HSE06 on r²SCAN geometries predicts that a Zn atom (bonded to 4 O; 3.33 Å from the defect) at an O vacancy holding one H (charge +1; as H on metal; the missing O was bonded to 1 In, 1 Ga and 1 Zn; nearest metals Ga at 1.7 Å, In at 2.3 Å, Zn at 2.4 Å, In at 3.3 Å and Zn at 3.3 Å) in amorphous InGaZnO_x (In/Ga/Zn molar ratio 2/1/2) (remark: such values missed their lab check; a learned potential made the glass; the sign means little, as η is near 1) has a ⁶⁷Zn quadrupolar coupling constant C_Q of 10.8 MHz.
ωB97X-D3(BJ) gives the gas-phase insertion CrO2Cl2 + SiF2 → CrO2(SiClF2)Cl an entropy change from separated reactants to the transition state on the singlet potential energy surface at 298 K and 1 bar of -153.5 J/(mol K) and a ZPE correction to the singlet barrier height measured from the isolated reactants of 2.5 kJ/mol.
r²SCAN on HSE06 geometries gives a W dopant on an Al site in w-aluminum nitride (charge 0, spin 3/2, about Cs symmetry, nucleus: Al with 4 N at 1.86 to 1.90 Å, 3.31 Å from the atom with the most spin, mean of 2 alike) (remark: the ground state is unsure) a ²⁷Al C$_Q$ of 2.28 MHz and a N↑ − N↓ in the atom's Voronoi cell of 0.013 electrons.
a mean-field microkinetic model on optB88-vdW//rev-vdW-DF2 (worse than guessing on published processes) gives thermal ALD of Ni onto the Ni(111) surface, NiCp(NO) pulse then H$_2$ pulse (doses: 10 Pa for 2 s then 100 Pa for 10 s, with 5 s purges) (remark: this model missed its lab check; the model has no sink for the precursor's carbon, so any that stays limits growth; no growth of Ni, with solid Ni3N (which is unstable to its elements at 300 °C, and so stands for an impure film) favoured; that may be false, as this functional puts deposition too far uphill) a net GPC (Ni, 100 °C) of 0.00 atoms/nm².
G0W0@r²SCAN + r²SCAN relaxation energies gives an As dopant on an Al site in ordered In$_{0.5}$Al$_{0.5}$P (space group P$\bar{4}$m2) (remark: not converged with the cell's size; not checked against measurements) a (2+/+) level relative to the valence band maximum of 0.77 eV, a (+/0) level relative to the valence band maximum of 1.14 eV and a (0/-) level relative to the valence band maximum of 2.23 eV.
DD-r²SCAN + one-dimensional multiphonon theory with HSE06 coupling gives Nb on Hf's site next to interstitial H in monoclinic HfO2 (space group P21/c) (net spin 0 μB at charge +2 and 1 μB at charge +1, in a metastable form at charge +1) (remark: the pair isn't bound at some charges; from an extrapolated curve; other routes probably dominate; such values missed their lab check badly, and real capture can be far faster) a direct multiphonon-emission cross section for conduction-band electron capture at 300 K, q = +2 of 6.7e-20 cm².
r²SCAN with half a core hole predicts that an O atom (neighbours Ga at 1.81 Å (which has 4 O), Ga at 1.93 Å (5 O), Zn at 1.97 Å (4 O); 2.85 Å from the defect) at an O vacancy (charge +2; the missing O was bonded to 2 Ga and 1 Zn; nearest metals Ga at 1.6 Å, Ga at 2.4 Å, Zn at 2.8 Å, Ga at 3.4 Å and Ga at 3.6 Å) in amorphous Ga-Zn oxide (Ga:Zn = 5:1) (1 eV broadening, energy scale calibrated to ZnO's measured peak) (remark: such values missed their lab check; a learned potential made the glass) has a photon energy at which the O K-edge absorption cross section first reaches 0.25 Mb of 532.64 eV, an O K-edge XAS intensity-weighted average energy (IWAE, 528–548 eV) of 538.85 eV, an E$_{peak}$ (O K-edge XAS, peak 1 of 3) of 535.1 eV, an O K-edge photoabsorption peak location (no. 2 of 3) of 539.3 eV and an E$_{peak}$ (O K-edge absorption, peak 3 of 3) of 540.9 eV.
r2SCAN meta-GGA predicts that the Ge-N pair (Ge$_{Al}$–N$_{O}$) in sapphire (alumina) (most stable configuration of each charge state) (remark: not checked against measurements) has a relaxation volume in charge state 0 of 3.4 Å³, a strain derivative of the formation energy in charge state 0 under tensile biaxial strain in the (001) plane of -97 meV/%, a lowest slope of formation energy vs. tensile strain among defect orientations, uniaxial stress along [100], charge 0 of -43 meV/% and a maximum ∂E$_{form}$/∂ε over orientations, uniaxial tension along [100] with lateral relaxation, charge state 0 of -24 meV/%.
ωB97M-V//ωB97X-D3(BJ) predicts that the gas-phase dissociation MgCp(SiH3) → Mg(SiH3) + Cp (remark: not checked against measurements) has an energy required to break the bond at T = 0 K of 3.67 eV.
optB88-vdW//rev-vdW-DF2 predicts that the bond-breaking step HCOOH* → HCOO* + hydrogen adatom on molybdenum (321) with a preadsorbed (CH$_3$)$_3$CN density of 3.0 nm⁻² (simulation cell of 1.67 nm² in the surface plane) (remark: the same calculation in rev-vdW-DF2 missed its lab check on clean surfaces' barriers; the layer has a lower arrangement that the search missed; counts from the reactant's rearranged layer; the search may have missed a lower arrangement of the layer; the clean surface's cell may differ in width) has a change in transition-state energy from the clean surface, with both energies relative to the gas of 0.20 eV.
HSE06 on r²SCAN geometries predicts that a Zn atom (bonded to 5 O; 3.82 Å from the defect) at an O vacancy with one H 3.9 Å away (charge -1; as H on metal; the missing O was bonded to 2 In and 1 Ga; the metals nearest to the vacant site are In at 1.6 Å, In at 2.0 Å, In at 2.9 Å, In at 3.5 Å and Ga at 3.5 Å) in amorphous InGaZnO4 of low density (5.24 g/cm³) (remark: such values missed their lab check; a learned potential made the glass; metals trap two of the electrons, and in HSE06 such forms are almost never as stable as charge +1) has a ⁶⁷Zn quadrupolar coupling constant C_Q of 8.9 MHz.
ωB97X-D3(BJ) gives the reaction of Ta(NH$_2$)$_2$Br$_3$ with NH$_3$ to form Ta(NH$_2$)$_3$Br$_2$ and HBr in the gas phase a length of the reacting Ta–Br bond in the first reactant of 2.48 Å, a Ta–Br Mayer bond order in the first reactant (reacting bond) of 1.03, a Hirshfeld atomic charge on tantalum in reactant 1 of 0.61 e, a second reactant's reacting H–N bond length of 1.01 Å and a H-N Mayer BO (reacting bond, reactant 2) of 1.00.
RPBE on r²SCAN geometries gives a Ta dopant on a Si site in titanium silicon carbide (Ti$_3$SiC$_2$) (space group P6$_3$/mmc) (remark: not checked against measurements) a Ta impurity formation energy, referenced to bulk Ta and bulk Si of 1.80 eV.
HSE06 hybrid DFT predicts that interstitial C near the interface of nitrided SiO2 on 4H-SiC(11-20) (0.9 Å into the 4H-SiC from interface 2, bonded to 1 O at charge +2, bonded to 1 N + 3 Si at charge -2, Fermi level at the VBM of 4H-SiC, against graphite) (remark: one site in one model; includes a wider rearrangement of the stack; not checked against measurements) has a ΔH$_f$ (q = -2) of 10.96 eV.
one-shot HSE06 on r²SCAN+rVV10 orbitals and geometries gives an unsupported ($\bar{1}$11) nanosheet comprising 6 cationic layers of m-Hf$_{0.5}$Zr$_{0.5}$O$_2$ (P21/c) (Hf and Zr in alternate planes, with 2 H2O taken up on each face, doped with 2 La for Hf and 1 O vacancy per 44 Å² cell, dopants in the second cation layer at the face with the higher vacuum level before doping) (remark: the same calculation in r2SCAN+rVV10 missed its lab check) a dopant segregation energy (mid-film reference, negative when segregation is favored) of -0.226 eV per La.
HSE06 hybrid DFT predicts that V_O + F near the Al$_2$O$_3$/GaN(0001) interface (interface 1, GaN (0001) (Ga face)/amorphous Al$_2$O$_3$, d = 2.7 Å into the Al$_2$O$_3$) (remark: one site in one model) has a total spin moment in charge state +1 of 0.00 μ_B, a nearest-neighbor distance of the F atom, to Al, charge state +1 of 1.760 Å and an IAO charge on the fluorine atom (q = +1) of -0.48 e.
LC-ωPBE-D3(BJ)/SMD//B3LYP-D4 gives the Si-Si oxidation step for SiGe in aqueous H$_2$O$_2$ (cluster model: SiF$_3$-Si(SiH$_3$)(GeH$_3$)$_2$) (reactants plus 3 explicit H2O, etchant conc. 1 M, multistep oxidative route) (remark: this method missed its lab check) a G$_{rel}$ of the reactant complex (RC) at 25 °C, with the infinitely separated reactants set to zero of 33.0 kJ/mol, a Gibbs free energy of the first transition state (Si-O bond formation and H transfer) relative to the separated reactants at 25 °C of 34.9 kJ/mol, a free energy of the adduct intermediate relative to the isolated reactants at 25 °C of 32.7 kJ/mol, a Gibbs energy of the second transition state relative to the separated reactants (2 Si-O bonds form, Si-Si breaks, O-O breaks and H transfer, 25 °C) of 85.3 kJ/mol and a Gibbs free energy change from the separated reactants to the product complex at 25 °C of -484.7 kJ/mol.
LAK on r²SCAN geometries predicts that an O atom (bonded to 3 In and 1 Ga; 3.62 Å from the defect) at an O vacancy (charge +2; the missing O was bonded to 2 Ga; nearest metals Ga at 1.9 Å, Ga at 2.7 Å, Ga at 2.8 Å, In at 2.8 Å and Ga at 3.1 Å) in amorphous indium-gallium oxide (1:2 In:Ga) (remark: such values missed their lab check; a learned potential made the glass; the sign means little, as η is near 1) has a ¹⁷O quadrupolar coupling constant C_Q of -2.05 MHz.
harmonic transition-state theory on RPBE//rev-vdW-DF2 predicts that the reaction Ru(CH3)(CO)2* → Ru(CO)2* + CH3* on Ru(0001) (remark: a ligand is bound by another atom than usual) has a log10 of the forward rate constant in s⁻¹ at 200 °C of 5.7, a log10 of the forward rate constant in s⁻¹ at 300 °C of 6.7, a log10 of the forward rate constant in s⁻¹ at 400 °C of 7.5 and a lg(k$_{rev}$/s⁻¹) at 300 °C, site-normalised, unit coverages of 6.4.
HSE06-D3(BJ)//r²SCAN+rVV10 with a ωB97M-V cluster correction gives the reaction O-Zr(NMe2)3* + N2H4 → O-Zr(NMe2)2(NHNH2)* + HNMe2 (co-reactant's ligand exchange; following O-H* + Zr(NMe2)4 → O-Zr(NMe2)3* + HNMe2; the grafted Zr is bonded to one O and one OH of the surface) on α-cristobalite SiO2(101) with 4.9 single silanols per nm² (1.63 nm² cell) (remark: r2SCAN+rVV10 missed its lab check on barriers; a barrierless path may exist; the starting surface has a lower form) an E(TS) − E(adsorbed reactants) of 0.90 eV and an E(TS) − E(separated reactants) of -0.01 eV.
r²SCAN+rVV10 predicts that the reaction SiH(NMe2)3 → SiH(NMe2)2* + NMe2* (dissociative adsorption) on bare Ge(100) with asymmetric dimers in a p(2×2) arrangement (1.28 nm² slab cell) (remark: not checked against measurements) has a pre-reaction adsorption energy, negative when bound of -1.58 eV, a product energy referenced to the separated reactants of -1.30 eV and an E$_{rxn}$ at the most stable site found (product vs. separated reactants) of -1.62 eV.
r²SCAN+rVV10 predicts that interstitial K in zinc blende indium antimonide has a QTAIM charge of the K atom with the defect in the +1 charge state of 0.66 e.
r2SCAN meta-GGA gives an H atom (of a hydroxyl; nearest O at 0.983 and 1.97 Å; its O has In at 2.25 Å (which has 6 O), In at 2.29 Å (6 O), In at 2.30 Å (6 O)) at interstitial H (charge +1; as a hydroxyl; nearest metals Zn at 2.4 Å, In at 2.5 Å, In at 2.6 Å, In at 2.7 Å and Zn at 2.8 Å) in amorphous In-Zn oxide (In:Zn = 2:1) (remark: such values missed their lab check, which had only other elements; a learned potential made the glass) a quadrupolar coupling C_Q(²H) of 0.242 MHz and a η (EFG) of 0.09.
r²SCAN with a full core hole gives an O atom (of a hydroxyl; neighbours Zn at 1.96 Å (which has 4 O), Zn at 2.00 Å (5 O), In at 2.29 Å (6 O); H at 1.020 Å; 1.02 Å from the defect) at interstitial H (charge +1; as a hydroxyl; nearest metals Zn at 2.4 Å, Zn at 2.4 Å, Zn at 2.5 Å, In at 2.7 Å and Zn at 2.8 Å) in amorphous InGaZnO_x (In/Ga/Zn molar ratio 1/1/2) (spectrum broadened by 1 eV, photon energies calibrated using the experimental ZnO peak) (remark: not checked against measurements; a learned potential made the glass; includes a lasting rearrangement of the glass) an absolute height of the 1st of 2 peaks in the oxygen K-edge absorption spectrum of 0.67 Mb and an O K-edge absorption cross section at the 2nd of 2 peaks of 1.47 Mb.